First-principles data

- Li3PoF (Pm-3m, #221): r2SCAN+rVV10 volume 15.6 Å³/atom
- MoNiP2 (P63/mmc, #194): r²SCAN volume 13.4 Å³/atom
- Sc4GaS2 (Cmcm, #63): r²SCAN volume 19.6 Å³/atom
- Mg3HgBe4F16 (P-4): r²SCAN volume 9.6 Å³/atom
- CsKLiCuTe2 (P-4m2): HSEsol volume 29.7 Å³/atom
- SrAl2ThO6 (P4/nbm, #125): r²SCAN volume 10.8 Å³/atom
- HoInO3 (Pnma, #62): r²SCAN volume 12.8 Å³/atom
- Ba5Nb2O9(O2) (Cmcm, #63): r²SCAN volume 16.1 Å³/atom